Simulation summary

When VTiMg14O16 (P4/mmm) is calculated with HSE06, the calculated bandgap energy is 1.8 eV.
When PaSrCl6 (R-3) is calculated with HSE06, the calculated bandgap energy is 3.4 eV.
As measured, HgCu2GeS4 (Pmn21) has a band gap of 1.6 eV (high-temperature orthorhombic). We ran HSE06 on wurtzstannite HgCu2GeS4 and found that its calculated bandgap energy is 1.2 eV.
We ran GW (G0W0 from r²SCAN) on SnPbTe2 (R-3m) and found that its calculated bandgap energy is 0.7 eV.
When Ag2LiAsO4 (I-4) is calculated with HSE06, the calculated bandgap energy is 2.3 eV.
We ran HSE06 on Au2BaF12 (P-43m) and found that its calculated bandgap energy is 3.6 eV.
When Ba2MgZrSe5 (Cmc21) is calculated with HSE06, the calculated bandgap energy is 1.5 eV.
When Hf2N (I4_1/amd) is calculated with HSE06, the calculated bandgap energy is 0.0 eV.